Compound; Space group; Functional; Result
Mn3IBr7; Cm; r2SCAN+U+rVV10; "shortest Mn–Br bond length 2.50 Å; shortest Mn–I bond length 2.88 Å"
ordered ScMg0.5Zn0.5; #123; r2SCAN; "shortest Sc–Zn bond length 2.88 Å; shortest Sc–Mg bond length 3.15 Å"
HgEu; #221; r2SCAN; shortest Eu–Hg bond length 3.34 Å
Zn2Ni3Ge; #65; r2SCAN; "shortest Ni–Ge bond length 2.38 Å; shortest Ni–Zn bond length 2.49 Å"